DFT results

| Formula | Symmetry | Theory | ΔH_f [eV atom⁻¹] | experiment |
|---|---|---|---|---|
| trigonal WNbS3Se | No. 156 | HSE06+D3(BJ) | -1.03 | - |
| MgPdAu6 | I4/mmm | PET-OMat-S (machine-learned potential) | -0.27 | - |
| cubic CaCl2 | No. 225 | DFT (PBEsol) | -2.44 | CaCl2 (Pnnm): formation enthalpy -795.8 kJ/mol, or -2.749 eV/atom |
| Sc4Zr2Bi2ON | I4/mmm | DFT-LDA | -1.34 | - |